Task: estimate the ωB97M-V//r2SCAN+rVV10 result for the reaction Zr(acac)* + F* + Sn(acac)2(g) → Zr(acac)2* + SnF(acac)(g) at a top Zr atom (originally bonded to already come out onto the surface, 6.4 Å from its site, and has 6 F) on fluorinated monoclinic ZrO2(-111), with 18.0 F per nm² (in a rebuilt form of the surface, 1.33 nm² cell) (remark: not checked against measurements; crowded by its periodic images; includes a rearrangement of the surface; the surface has many rebuilt forms, and lower ones may exist; the surface is metastable, as it has a lower form).
Answer: reaction energy of the ligand's uptake -0.98 eV

Task: estimate the r2SCAN+rVV10 result for the reaction Al* + HCOOH(g) → Al(HCOO)* + H* (on O) at a top Al atom (originally bonded to 3 O) on clean amorphous Al2O3 surface (1.11 nm² surface cell) (remark: not checked against measurements; one patch of a glass that a learned potential made).
Answer: reaction energy of the ligand's uptake -2.83 eV

Q: What does rev-vdW-DF2//r2SCAN+rVV10 give for the reaction Al(acac)* + F* + Hacac(g) → Al(acac)2* + HF(g) at a top Al atom (originally bonded to 5 F) on α-AlF3(01-12) (CN = 5 site) (1.92 nm² surface cell) (remark: not checked against measurements; a state may be metastable)?
A: The reaction energy of the ligand's uptake is 0.47 eV.

Task: estimate the rev-vdW-DF2//r2SCAN+rVV10 result for the reaction Hf(SCH3)* + Cl* + CH3SH(g) → Hf(SCH3)2* + HCl(g) at a top Hf atom (originally bonded to 4 O and 3 Cl) on chlorinated monoclinic HfO2(-111), with 9.2 Cl per nm² (1.31 nm² cell) (remark: not checked against measurements; includes the strain of a crowded layer; may include a rearrangement of the surface).
Answer: reaction energy of the ligand's uptake 0.29 eV

Q: What does RPBE//r2SCAN+rVV10 give for the reaction Si* + CH3SH(g) → Si(SCH3)* + H* (on O) at a top Si atom (originally bonded to 4 O) on a-SiO2 with 1.4 free OH/nm² (1.45 nm² surface cell) (remark: not checked against measurements; one patch of a glass that a learned potential made; the site is in a strained three-membered ring; the surface is metastable, as it has a lower form)?
A: The reaction energy of the ligand's uptake is -0.20 eV.

Q: What does ωB97M-V//r2SCAN+rVV10 give for the reaction Zn* + F* + SiH4(g) → ZnH* + SiH3F(g) at a top Zn atom (originally bonded to 4 F and 1 O) on F-terminated wurtzite ZnO(10-10) with 11.9 F/nm² (1.34 nm² surface cell) (remark: not checked against measurements; a state may be metastable; the surface is metastable, as it has a lower form)?
A: The reaction energy of the ligand's uptake is -0.08 eV.

Task: estimate the ωB97M-V//r2SCAN+rVV10 result for the reaction Ni* + Cl* + H2O(g) → Ni(OH)* + HCl(g) at a top Ni atom (originally bonded to 5 Cl) on NiCl2(10-14) (1.44 nm² cell) (remark: not checked against measurements).
Answer: reaction energy of the ligand's uptake 0.26 eV

Q: What does ωB97M-V//r2SCAN+rVV10 give for the reaction Ga(OH)* + F* + H2O(g) → Ga(OH)2* + HF(g) at a top Ga atom (originally bonded to 3 F and 2 O) on fluorinated β-Ga2O3(010) with 11.6 F/nm² (1.37 nm² surface cell) (remark: not checked against measurements; the surface is metastable, as it has a lower form)?
A: The reaction energy of the ligand's uptake is -0.07 eV.

Task: estimate the ωB97M-V//r2SCAN+rVV10 result for the reaction Ga* + F* + Hacac(g) → Ga(acac)* + HF(g) at a top Ga atom (originally bonded to 3 N and 3 F) on GaN(0001), with three F for every four top Ga atoms (1.40 nm² surface cell) (remark: not checked against measurements; the polar slab has an unscreened field).
Answer: reaction energy of the ligand's uptake -1.75 eV

Task: estimate the r2SCAN+rVV10 result for the reaction MgH* + F* + H2(g) → MgH2* + HF(g) at a top Mg atom (originally bonded to 5 F) on MgF2(110) (1.58 nm² surface cell) (remark: not checked against measurements; a state may be metastable).
Answer: reaction energy of the ligand's uptake 2.63 eV

Task: estimate the RPBE//r2SCAN+rVV10 result for the reaction Ni(acac)* + F* + Hacac(g) → Ni(acac)2* + HF(g) at a top Ni atom (originally bonded to 5 F) on NiF2(110) (1.20 nm² cell) (remark: not checked against measurements; crowded by its periodic images).
Answer: reaction energy of the ligand's uptake 1.98 eV

Task: estimate the RPBE//r2SCAN+rVV10 result for the reaction Zr* + CH3CN(g) → Zr(CH3CN)* at a top Zr atom (originally bonded to 6 F) on beta-ZrF4 (100) (1.54 nm² surface cell) (remark: not checked against measurements).
Answer: reaction energy of the ligand's uptake -0.56 eV

Q: What does r2SCAN+rVV10 give for the reaction In* + HCOOH(g) → In(HCOO)* + H* (on O) at a top In atom (originally bonded to 5 O) on In2O3 (bixbyite), (111) surface, no adsorbates (1.78 nm² surface cell) (remark: not checked against measurements; a state may be metastable)?
A: The reaction energy of the ligand's uptake is -2.29 eV.

Q: What does rev-vdW-DF2//r2SCAN+rVV10 give for the reaction Zn* + F* + Hacac(g) → Zn(acac)* + HF(g) at a top Zn atom (originally bonded to 5 F) on ZnF2(110) (1.65 nm² surface cell) (remark: not checked against measurements)?
A: The reaction energy of the ligand's uptake is -0.25 eV.

Task: estimate the HSE06-D3(BJ)//r2SCAN+rVV10 result for the reaction La* + F* + H(Me2amd)(g) → La(Me2amd)* + HF(g) (Me2amd = N,N'-dimethylacetamidinate) at a top La atom (originally bonded to 9 F) on LaF3(0001) (1.33 nm² surface cell) (remark: not checked against measurements).
Answer: reaction energy of the ligand's uptake 0.72 eV

Task: estimate the rev-vdW-DF2//r2SCAN+rVV10 result for the reaction Hf(OCH3)3* + F* + CH3OH(g) → Hf(OCH3)4* + HF(g) at a top Hf atom (originally bonded to 6 F) on HfF4(100) (1.52 nm² cell) (remark: not checked against measurements; a state may be metastable).
Answer: reaction energy of the ligand's uptake 0.56 eV